Simulation summary

Calculations on CoYSi₂ in Cmcm, #63 with r2SCAN yield a magnetic moment per atom of 0.00 Bohr magnetons per atom.

Calculations on Ca₄P₂Se in Pbam, #55 with r2SCAN yield a magnetic moment per atom of 0.00 Bohr magnetons per atom.

With r2SCANh, we obtain for Rh₂FeCuO₅ in P6̄m2, #187 a magnetic moment per atom of 0.00 Bohr magnetons per atom.

Calculations on PdFeRe₂ in P6̄m2, #187 with r2SCAN yield a magnetic moment per atom of 0.00 Bohr magnetons per atom.